DFT results

Q: What does r2SCAN+rVV10 give for the reaction AsH3(g) + Cl* → AsH2* + HCl(g) (exchange with a surface group; the two bonds swap partners) at a surface Ge atom on Ge(110) surface covered with adsorbed chlorine (periodic surface cell, 1.36 nm²) (remark: includes the strain of a crowded layer)?
A: The As-Ge distance at the transition state (a bond that the reaction forms) is 2.50 Å, the H-Cl distance at the transition state (a bond that the reaction forms) is 1.52 Å, the As-H distance at the transition state (a bond that the reaction breaks) is 1.73 Å, the Ge-Cl distance at the transition state (a bond that the reaction breaks) is 3.10 Å and the lower bound on the transition state's imaginary frequency is 371 cm-1.